Computed values

| Crystal | Space group | Case | Theory | Remark | Result |
|---|---|---|---|---|---|
| C | Fd-3m | interstitial Pd | DD-RSH-CAM | - | transition level above valence band (+1/0) 0.80 eV; transition level below conduction band (+1/0) 4.78 eV; transition level above valence band (0/-1) 4.15 eV; transition level below conduction band (0/-1) 1.43 eV |
| Mn$_{5}$O$_{9}$F | P1 | - | HSE06 | - | calculated layer band gap 2.42 eV |
| SrCaCu(PO4)2 | P-1 | (001) surface, ending in Sr over 2 O, from the bulk band edges | HSE06 | - | ionization energy 6.6 eV |
| Ta$_{2}$Te | P4/nmm | - | r²SCAN+rVV10 | - | calculated layer band gap 0.00 eV |
| C$_{8}$H$_{6}$Cl$_{2}$O$_{4}$ | Pnma | electron self-trapping | r²SCAN+rVV10 | the carrier may be free | trapping energy 0.14 eV; level below conduction band 0.48 eV; distortion energy 0.34 eV |
| CuAlCOCl4 | P-1 | (011) surface, ending in O (out of OCl) over C, Cl (out of OCl) and Cu, from the bulk band edges | r²SCAN+rVV10 | - | ionization energy 6.7 eV |
| wurtzite gallium monophosphide | - | zinc-on-gallium substitution (ZnGa), in the growth that favours it most | r²SCAN with HSE06 band edges | - | formation energy with Fermi level in mid gap -0.23 eV |
| SnSr$_{6}$O$_{8}$ | Fm-3m | tin self-interstitial (Sn$_{\mathrm{i}}$), in the growth that favours it most | r²SCAN with HSE06 band edges | further charges may be stable | formation energy with Fermi level at valence band top (charge +4) -8.06 eV; formation energy with Fermi level at valence band top (charge +3) -6.45 eV; formation energy with Fermi level at valence band top (charge +2) -4.79 eV; formation energy with Fermi level at valence band top (charge 0) 2.23 eV |